Simulation summary

Formula & Space group & Theory & Remark & Energy relative to the composition-weighted average of LiOH and LiSH in their Ama2 forms [meV/atom] \\
\hline
monoclinic Li4S3OH4 & Pm, monoclinic & MACE-MPA-0 (machine-learned potential) & doubtful: the cell and its end members may not have kept one structure & 37.18 \\
monoclinic Li4SO3H4 & Pm, monoclinic & MACE-MPA-0 (machine-learned potential) & doubtful: the cell and its end members may not have kept one structure & 41.23 \\
orthorhombic Li2SOH2 & Pmn2_1, orthorhombic & LDA & doubtful: it includes the strain energy of another functional's geometry & 23.61 \\